| Crystal | Space group | Case | Method | Remark | Dipolar hyperfine coupling constant T of ¹⁸⁹Os (A∥ = A_iso + 2T) [MHz] |
|---|---|---|---|---|---|
| tetragonal strontium titanate | - | Os(Ti) center, charge 0, spin 1, about C1 symmetry, nucleus: Os with 6 O at 1.93 to 2.00 Å, part of the defect and with the most spin | r²SCAN on HSE06 geometries | transition-metal guests' couplings missed their lab check; some of the distortion may be the host's own; the orbital term is left out, and may be large; the isotropic part lacks core polarization; in a test radical the isotropic part was over 25% off the all-electron value | 30.9 |
| monoclinic hafnium oxide | - | Os(Hf) center, charge -1, spin 1/2, about C1 symmetry, nucleus: Os with 6 O at 2.01 to 2.21 Å, part of the defect and with the most spin | hybrid DFT (HSE06) | transition-metal guests' couplings missed their lab check; the orbital term is left out, and may be large; the isotropic part lacks core polarization; in a test radical the isotropic part was over 25% off the all-electron value | 68.7 |
| 4H-silicon carbide | P6₃mc, hexagonal | Os(Si) center, 4H polytype, charge +1, spin 1/2, on the quasi-cubic site of Si, about Cs symmetry, nucleus: Os with 4 C at 1.95 to 1.98 Å, part of the defect and with the most spin | r²SCAN on HSE06 geometries | transition-metal guests' couplings missed their lab check; the orbital term is left out, and may be large; the isotropic part lacks core polarization; in a test radical the isotropic part was over 25% off the all-electron value | -54.8 |
| alpha-alumina | - | Os(Al) center, charge +3, spin 1, about C1 symmetry, nucleus: Os with 6 O at 1.83 to 1.96 Å, part of the defect and with the most spin | DD-PBE0 on HSE06 geometries | transition-metal guests' couplings missed their lab check; the orbital term is left out, and may be large; the isotropic part lacks core polarization | 37.2 |